Computed values

mBEEF gives orthorhombic TiAgCoCu (space group Pmmm, #47) (constrained to the TiRhCoCu lattice) (remark: doubtful) a net magnetic moment μ of 0.0 μB/atom. PET-OMat-S (machine-learned potential) predicts that Mo3Sb7 (space group Im-3m) (-1% uniaxial strain along [001]) has a ΔE vs. the undeformed cell of 0.938 meV/atom and a σ (uniaxial, tension positive) of -1.345 GPa. GGA-PBEsol predicts that trigonal AgPtB (space group P$\bar{3}$m1, #164) (uniaxially strained by -3% along [11$\bar{2}$0]) (remark: doubtful: the cells may differ in a second way, such as a distortion that only some of them made, so their differences needn't come from the stated change) has a mean density of states in a window of roughly ±0.4 eV centred on E$_F$ of 0.366 states/eV per atom. PET-OMat-S (machine-learned potential) gives L12 PuAl$_3$ a cell volume per atom of 19 Å³/atom. r²SCAN+rVV10 predicts that Ca2NiAu3Ga4 (space group P-4m2) (+3.6% biaxial strain in the (100) plane) has a mean in-plane normal stress in the tension-positive convention of 3.042 GPa. HSE gives CaInNO (space group Pca21) a ρ$_{calc}$ of 4.607 g/cc, a mean distance to the closest neighbouring atom of 2.176 Å, a cell parameter a of 6.347 Å, a b-axis length of 7.281 Å, a unit cell dimension c of 5.769 Å and an average nearest-neighbor distance at the 4-coordinate In site of 2.147 Å. MACE-MPA-0 (machine-learned potential) gives Sn5GeSi4 (space group Cm) a heat of formation of 0.1 eV per atom. RPA@PBEsol gives cubic ZrNbMnFe (space group F$\bar{4}$3m, #216) (remark: doubtful: it includes the strain energy of another functional's geometry) a heat of formation of -0.1 eV per atom.